First-principles data

formula	system	theory	remark	energy at the top of the minimum-energy path relative to the unreacted neutral site and isolated H2O [eV]	final-state energy on the reaction path, measured from the unreacted neutral site and isolated H2O [eV]
regular Si-O bond in the near-interface region of SiO2 on the polar surfaces of Al0.25Ga0.75N	1.6 Å into the amorphous SiO2 from interface 1, the metal face, (0001), of Al0.25Ga0.75N against SiO2, total charge 0, reaction: Si-O + H2O → Si-OH + H-O	HISS	one path at one site in one model; may include a change elsewhere in the stack; not checked against measurements	0.52	-2.61